Calculated properties

Crystal & Symmetry & Method & Remark & Lowest zone-center optical phonon frequency (negative if imaginary) [cm⁻¹] \\
\hline
HgBe$_4$S$_2$Te$_3$ & R3m & PET-OMAD-S (machine-learned potential) & - & 19.45 \\
Y$_2$IrCo$_3$ & R-3m & DFT (PBEsol) & doubtful: it relaxed to a cell whose proportions differ from the given one's by over 8% & 89.83 \\
MgTaRuPt & F-43m & MACE-MPA-0 (machine-learned potential) & - & 127.1 \\
UPb$_2$ & Cmmm & PET-OMat-S (machine-learned potential) & - & 54.80 \\
K$_2$Cu & P6/mmm & DFT (LDA) & - & -55.40 \\
LaNi$_2$Ga & P6$_3$/mmc & HISS & - & 48.28 \\
divanadium carbide & P-3m1 & SevenNet-l3i5 (machine-learned potential) & - & 216.6 \\
Au$_2$Pd$_3$NiIn$_2$ & Amm2 & MACE-MPA-0 (machine-learned potential) & - & 45.07 \\